Computed values

| compound | space group | system | theory | remark | result |
|---|---|---|---|---|---|
| URh2Ge2 | P4/nmm | (100) surface, film thickness 4.1 Å | rVV10 | not the ground state | density of states within about 0.2 eV of the Fermi level 0.954 states/eV per atom; spin polarisation near the Fermi level 46.08 %; largest spin moment on one atom 1.611 μB |
| V3W | Fm-3m | (110) surface, film thickness 10.6 Å | WC | - | density of states within about 0.2 eV of the Fermi level 1.302 states/eV per atom |
| Sb3Se4 | R-3m | sheet, 1 layer | HSE06+D3(BJ) | - | density of states within about 0.2 eV of the Fermi level 0.340 states/eV per atom |
| LaPtAuSi2 | - | slab cut parallel to the (100) plane, around 11 Å in thickness, indices relative to the ordered structure's axes, outermost Au exchanged for Zn | DFT-HSE06 | - | density of states within about 0.2 eV of the Fermi level 0.332 states/eV per atom |